Cu4Mo5O17 (P-1)
functional: HSE06
theoretical Eg^dir: 1.70 eV
theoretical band-gap energy (incl. SOC): 1.65 eV

KO6RhSr3 (R-3c)
functional: HSE06
theoretical Eg^dir: 1.53 eV

AmBi6O12 (R-3)
functional: HSE06
theoretical Eg^dir: 1.16 eV

AlI5Sr5 (C2/m)
functional: r²SCAN+rVV10
theoretical Eg^dir: 0.46 eV
theoretical band-gap energy (incl. SOC): 0.41 eV